DFT results

ordered Hg0.875Zn0.125Te (space group Amm2), Hg-site Al (Al_{Hg}) (site 2 of 4), sublattice concentration 1/14 by BEEF-vdW → theoretical energy gap between occupied and unoccupied states 0.000 eV
Zr4GaPN2 (space group P-6m2), (11-20) surface, 6.6 Å film by PBEsol → surface energy per unit area 2.00 J m⁻²
(001) CoZrGe surface (space group Pnma), 10.7 Å slab by r2SCAN → D(E) averaged from about 0.2 eV below to about 0.2 eV above EF 0.846 states/eV per atom
Cs2Se, (010) slab, about 10 Å thick, with thallium in place of the outermost cesium by PBEsol → mean nearest-neighbour distance 3.070 Å, out-of-plane distance between the outermost atoms 7.244 Å, nearest-neighbor distance between a substituted site and the rest of the film 2.879 Å
MoVTaC2 (space group R3m), neutral antisite vanadium on the Mo sublattice, vs. pure elements, 35 atoms/cell by PET-MAD-S 1.6 (machine-learned potential) → formation energy -0.73 eV
PbCsCl2Br (space group Cmmm), Pb-site Tl (Tl_{Pb}), sublattice concentration 1/6 by PBEsol → substitutional energy 1.17 eV
FeIr2Ni8 (space group C2/m), (100) surface, 12.3 Å film by HSE06 → max. atomic spin moment ms 3.430 μB
Co3Fe5 (space group P4/mmm), neutral Co vacancy defect (Vac_{Co}) (site 1 of 2), 32-atom simulation cell by r2SCAN → D(E) averaged from about 0.4 eV below to about 0.4 eV above EF 0.371 states/eV per atom, spin polarization around the Fermi energy -30.55 %, net spin magnetisation per cell 75.19 μB, max. atomic spin moment ms 3.042 μB
Ni5Ge (space group Cmme) by MACE-MPA-0 (machine-learned potential) → lowest q = 0 optical phonon frequency ν_opt (minus sign if imaginary) 79.38 cm^-1
ScGe (space group C2/c), Ge-site Al (Al_{Ge}), sublattice concentration 1/14 by MACE-MPA-0 (machine-learned potential) → substitutional energy 0.78 eV
Ga3Ni2Mn (space group P4/mmm) by HSE06 → theoretical Eg 0.00 eV
TeS2 (space group C2), S-site Bi (Bi_{S}), sublattice concentration 1/16 by rev-vdW-DF2 → substitutional energy 0.37 eV